Computed values

Compound & System & Functional & Remark & Quadrupole coupling C_Q of ⁷¹Ga [MHz] & Field-gradient asymmetry η \\
\hline
InGaZnO4 in a low-density amorphous state at 4.75 g/cm³ & Ga atom (neighbours O at 1.92, 1.94, 1.99 and 1.99 Å; H at 1.66 Å; nearest metal Zn at 2.71 Å; 1.66 Å from the defect) at an O vacancy holding one H (charge -1; as H on metal; the missing O was bonded to 1 In, 1 Ga and 2 Zn; nearest metals Zn at 1.7 Å, Ga at 2.0 Å, Zn at 2.3 Å, In at 2.5 Å and Zn at 3.2 Å) & HSE06 on r²SCAN geometries & such values missed their lab check; a learned potential made the glass; it may ionize in a larger cell; metals trap two of the electrons, and in HSE06 such forms are almost never as stable as charge +1 & 14.0 & 0.41 \\
a-In–Ga–Zn–O with cation ratio In:Ga:Zn = 1:3:2 & Ga atom (with a share of the trapped electrons; neighbours O at 1.85, 1.87 and 1.90 Å; nearest metal In at 2.57 Å; 3.33 Å from the defect) at interstitial H (charge -1; as a hydroxyl; nearest metals Ga at 2.4 Å, Ga at 2.5 Å, Zn at 2.6 Å, Zn at 2.7 Å and In at 2.8 Å) & LAK on r²SCAN geometries & such values missed their lab check; a learned potential made the glass; metals trap two of the electrons, and in HSE06 such forms are almost never as stable as charge +1 & -17.3 & 0.26 \\